| formula | symmetry | theory | magnitude of the largest Co magnetic moment within atomic spheres [Bohr magnetons] | magnitude of the largest Ti magnetic moment within atomic spheres [Bohr magnetons] |
|---|---|---|---|---|
| TiTcCoSn | F-43m, No. 216 | HSE06 | 1.43 | 0.13 |